Simulation summary

- amorphous InGaZnO4, In atom (bonded to 6 O; 3.62 Å from the defect) at an O vacancy (charge +2; the missing O was bonded to 2 Ga and 1 Zn; nearest metals Zn at 1.9 Å, Ga at 2.1 Å, Ga at 2.7 Å, In at 3.6 Å and Ga at 3.8 Å): LAK on r2SCAN geometries (remark: such values missed their lab check, which had only other elements; a learned potential made the glass; includes a lasting rearrangement of the glass) quadrupole coupling C_Q of ¹¹⁵In -310 MHz